Computed values

Q: What does MACE-MPA-0 (machine-learned potential) give for Pt5Pd2Zn (space group I4/mmm)?
A: The volume is 15.3 A^3/atom.